Calculated properties

Calculations on the reaction O-H* + Ru(EtCp)(dmpd) → O-Ru(EtCp)* + Hdmpd (Ru(EtCp)(dmpd) = (2,4-dimethylpentadienyl)(ethylcyclopentadienyl)ruthenium) at a full inhibitor layer of trimethoxy(propyl)silane (bound by Si(nPr)(OMe)3 + H* → SiC5H13O2* + CH4O; 2.8 per nm²), less one molecule per cell, on a-SiO2 slab with 4.1 surface OH per nm² (lateral cell area: 1.45 nm²) with r2SCAN+rVV10 (remark: one patch of a glass that a learned potential made; the slab has a lower form) yield a q_B(reacting O, TS) from Bader charge analysis of -1.53 e, a q_B(reacting H, TS) from Bader charge analysis of 0.32 e, a q_B(reacting Ru, TS) from Bader charge analysis of 0.76 e and a q_B(reacting C, TS) from Bader charge analysis of -0.18 e.

With r2SCAN+rVV10, we obtain for the reaction O-[C5H15N2Si]* + MoO2Cl2 → O-MoO2Cl* + [C5H15N2Si]Cl at a full inhibitor layer of tris(dimethylamino)(methyl)silane (bound by SiMe(NMe2)3 + H* → SiC5H15N2* + C2H7N; 1.8 per nm²), less one molecule per cell, on amorphous Al2O3 with 7.2 OH per nm² (1.11 nm² cell) (remark: an unconfirmed saddle; one patch of a glass that a learned potential made; the slab has a lower form) a q_B(reacting O, TS) from Bader charge analysis of -1.32 e, a q_B(reacting Si, TS) from Bader charge analysis of 3.07 e, a q_B(reacting Mo, TS) from Bader charge analysis of 2.59 e and a q_B(reacting Cl, TS) from Bader charge analysis of -0.77 e.